First-principles data

At the r2SCAN+U level, Mg$_2$VO$_3$ in Immm, orthorhombic (absolute temperature 600 K) shows a lattice thermal conductivity κ$_L$ in the a direction of 17 W/(m·K), a κ$_{lat}$ (b axis) of 15 W/(m·K) and a κ$_{ph}$ ∥ c of 14 W/(m·K).